Computed values

(111) surface of TiN with a full oxygen overlayer where the next nitrogen layer would lie and hydrogen on every third oxygen atom, O atom (bonded to N, and to Ti of the surface) of intact adsorbed NO, 1.08 nm⁻² coverage by r2SCAN+rVV10 (remark: an idealized termination; a bond of the surface opens) => bond length d(O-N) 1.42 Å, adsorbate–substrate bond distance d(O–Ti) 1.86 Å, Δz above the uppermost heavy atom of the adsorbate-free surface 1.5 Å